Simulation summary

r²SCAN+rVV10 run on hexagonal MgIn₂S₄ [No. 186] finished: calculated direct gap Eg,dir = 0.901 eV